Simulation summary

| crystal | case | theory | remark | result |
|---|---|---|---|---|
| hydroxylated α-cristobalite SiO₂(101) (single silanols, 4.9 OH/nm²) | band of the bend of OH bonded to Si (mixed with the Si-O stretch of OH bonded to Si; motion of the slab's own bonds; 5 modes per cell) at the reacting site after the step O-HfCl3* + Me2NNH2 → O-HfCl2(NHNMe2)* + HCl (earlier: HfCl4 binds at O-H and loses Cl as HCl), 1.6 nm² surface cell | PBEsol | not checked against measurements; the product may have lower forms | IR intensity per cell with the field normal to the surface 220 km/mol |
| pristine Ge(001)(2×1) | band of the scissor of BH2 bonded to two Ge (one mode per cell) at the reacting site after the step BH3(g) → BH2* + H* (at the two atoms of one dimer (bare Ge and bare Ge)), 2.6 nm² surface cell | r2SCAN+rVV10 | not checked against measurements; other bonds also changed, which the equation doesn't show; the product may have lower forms | IR intensity per cell with the field normal to the surface 8.8 km/mol |
| bare Ru(0001) | band of the symmetric C-H stretch of CH3 bonded to C (2 modes per cell) at the reacting site after the step SiH3(NiPr2) → SiH3* + NiPr2*, 1.0 nm² cell | PBEsol | not checked against measurements; the product may have lower forms | IR intensity per cell with the field normal to the surface 15 km/mol |
| a-Si₃N₄ surface (4.3 NH₂ nm⁻², 4.3 NH nm⁻²) | band of the Si-N stretch of NH2 bonded to Si (the lower in wavenumber of 2 such; 2 modes per cell) at the reacting site after the step N-H* + SiMe3(NMe2) → N-SiMe3* + HNMe2, 1.2 nm² surface cell | PBEsol | not checked against measurements; one small patch, and a learned potential made the glass; the product may have lower forms | IR intensity per cell with the field normal to the surface 3.7 km/mol |
| pristine Si(001)(2×1) | band of the umbrella of CH3 bonded to Si (one mode per cell) at the reacting site after the step SiH3CH3(g) → SiH2CH3* + H* (at the two atoms of one dimer (bare Si and bare Ge)), 2.4 nm² surface cell | r2SCAN+rVV10 | not checked against measurements; the product may have lower forms | IR intensity per cell with the field normal to the surface 0.2 km/mol |
| hydroxylated (-111)-oriented monoclinic ZrO₂ surface with 4.5 × 10¹⁴ bridging OH/cm² | band of the Hf-Cl stretch of Cl bonded to Hf (one mode per cell) at the reacting site before the step O-HfCl3* + H2O → O-HfCl2(OH)* + HCl (earlier: HfCl4 binds at O-H and loses Cl as HCl), 1.3 nm² surface cell | PBEsol | not checked against measurements; less sure, as it couples to atoms that were held; rough, from few k-points | IR intensity per cell summed over both in-plane directions 98 km/mol |
| amorphous InGaZnO4 with 6.9 OH per nm² | band of the In-O stretch of OH bonded to Al and In (mixed with the bend of OH bonded to Al and In; the lower in wavenumber of 2 such; one mode per cell) at the reacting site before the step O-H* + O-AlMe2* → (O)2AlMe* + CH4 (earlier: AlMe3 monomer binds at O-H and loses Me as CH4), 1.2 nm² cell | rev-vdW-DF2 | not checked against measurements; one small patch, and a learned potential made the glass; less sure, as it couples to atoms that were held | IR intensity per cell with the field normal to the surface 2.0 km/mol |
| In₀.₅Ga₀.₅P(001)-(2×2):H | band of the P-H stretch of PH bonded to Ga, In and P (one mode per cell) at the reacting site before the step PH3(g) + H* → PH2* + H2(g) (at a surface P atom; with one H on each dimer), 1.3 nm² surface cell | r2SCAN+rVV10 | not checked against measurements | IR intensity per cell with the field normal to the surface 1.8 km/mol |
| GaN(10-10), with one NH2 on each top Ga and one H on each top N | band of the antisymmetric N-H stretch of weakly hydrogen-bonded NH2 bonded to Ga (6 modes per cell), 1.0 nm² cell | r2SCAN+rVV10 | not checked against measurements | IR intensity per cell with the field normal to the surface 0.4 km/mol |
| pristine Mo(110) | band of the umbrella of CH3 bonded to Si (one mode per cell) at the reacting site after the step SiHMe3 → SiMe3* + H*, 1.1 nm² surface cell | r2SCAN+rVV10 | not checked against measurements; the product may have lower forms | IR intensity per cell with the field normal to the surface 1.9 km/mol |
| aminated monoclinic HfO₂(001) covered with bridging NH₂ (3.8 per nm²) and bridging OH (3.8 per nm²) | band of the antisymmetric Hf-O stretch of OH bonded to two Hf (4 modes per cell), 1.1 nm² surface cell | PBEsol | not checked against measurements; less sure, as it couples to atoms that were held | IR intensity per cell with the field normal to the surface 4.8 km/mol |
| hydroxylated α-Al2O3(0001), with 15.3 bridging OH per nm² | band of the antisymmetric deformation of CH3 bonded to Al (4 modes per cell) at the reacting site after the step O-SiMe3* + AlMe3 → O-AlMe2* + SiMe4 (earlier: SiMe3(NMe2) binds at O-H and loses NMe2 as HNMe2), 1.4 nm² cell | r2SCAN+rVV10 | not checked against measurements; the product may have lower forms | IR intensity per cell with the field normal to the surface 4.4 km/mol |